formula, symmetry, method, me* [mₑ]
rhombohedral KHBr₂, R3̄m, rSCAN, 0.44
monoclinic AgCuGa₂TeS₃, Cm, DFT-r2SCAN, 0.14
trigonal Lu₅YO₉, P3m1, DFT-r2SCAN, 0.45
rhombohedral zinc silicon nitride (ZnSiN₂), R3̄m, DFT-PBEsol, 0.43
cubic K₂HgTe, Fm3̄m, LMBJ, 0.44
monoclinic Be₂Si₂PBi₃, C2, rVV10, 0.37
Sc3In3GaN7, R3m, DFT (LDA), 0.29
orthorhombic SrMg₂Ti₂O₇, Imm2, DFT-PBEsol, 2.15